DFT results

With r2SCAN, we obtain for Cs₂YAgF₆ (Fm3̄m, no. 225) (+1.5% (110) biaxial strain) (remark: doubtful) a reciprocal of the direction-averaged inverse hole effective mass of 2.578 mₑ. Calculations on Sc₃InN₄ (Pm3̄m, no. 221) with PBE+D2 yield a reciprocal of the direction-averaged inverse hole effective mass of 0.564 mₑ. With TPSS, we obtain for cotunnite-type strontium hydride (-3.6% (001) biaxial strain, out-of-plane dimension fixed) a reciprocal of the direction-averaged inverse hole effective mass of 2.425 mₑ. With PBEsol, we obtain for ScInAl₂O₆ (R3, no. 146) (+2% (101̄0) biaxial strain, out-of-plane dimension fixed) (remark: doubtful) a reciprocal of the direction-averaged inverse hole effective mass of 2.101 mₑ and an elastic strain energy of 9.225 meV per atom. With rev-vdW-DF2, we obtain for PtPdSe₂S₂ (P1̄, no. 2) (under uniaxial strain of -1% in the [001] direction) (remark: doubtful: the gap is so narrow that the bands may be inverted) a reciprocal of the direction-averaged inverse hole effective mass of 0.653 mₑ. Calculations on silver tantalate (R3̄c, no. 167) with revTPSS yield a reciprocal of the direction-averaged inverse hole effective mass of 1.731 mₑ. With PBE, we obtain for MgCd₂Zn₃O₆ (C222, no. 21) (-0.5% (010) biaxial strain) a reciprocal of the direction-averaged inverse hole effective mass of 0.364 mₑ, an elastic strain energy of 0.200 meV per atom and a mean in-plane stress σ∥ (positive = tensile) of -0.410 GPa. With MS2, we obtain for lead selenide (I4/mmm, no. 139) (remark: doubtful) a reciprocal of the direction-averaged inverse hole effective mass of 0.116 mₑ. In experiments on PbSe (Fm-3m), the hole mass is 0.34 m_e (weighted average). With PBEsol, we obtain for PTO (Pm3̄m, no. 221) (constrained to the PbHfO₃ lattice) (remark: doubtful) a reciprocal of the direction-averaged inverse hole effective mass of 1.671 mₑ. Calculations on α-silicon nitride (P31c, no. 159) (+2.4% (112̄0) biaxial strain, out-of-plane dimension fixed) with PBE yield a reciprocal of the direction-averaged inverse hole effective mass of 1.516 mₑ and a mean in-plane stress σ∥ (positive = tensile) of 11.87 GPa. Calculations on strontium tungstate (I4₁/a, no. 88) (6 GPa) with r2SCAN (remark: doubtful) yield a reciprocal of the direction-averaged inverse hole effective mass of 2.333 mₑ. With PBEsol, we obtain for NaO₃Cl (P2₁/m, no. 11) (remark: doubtful) a reciprocal of the direction-averaged inverse hole effective mass of 2.886 mₑ. With PBE, we obtain for GeSb₂O₆ (P3̄1m, no. 162) a reciprocal of the direction-averaged inverse hole effective mass of 0.634 mₑ. Calculations on Mg₆ZnO₇ (C2/m, no. 12) with PBE yield a reciprocal of the direction-averaged inverse hole effective mass of 1.348 mₑ. Calculations on Ge₂C₃ (R3̄m, no. 166) with r2SCAN yield a reciprocal of the direction-averaged inverse hole effective mass of 0.269 mₑ. Calculations on Li₂TaNbO₆ (R3̄, no. 148) with PBEsol yield a reciprocal of the direction-averaged inverse hole effective mass of 1.706 mₑ, a Voigt–Reuss–Hill shear modulus of 99.43 GPa, an E_VRH of 244.0 GPa, a C11 of 270.4 GPa and a C12 of 51.84 GPa.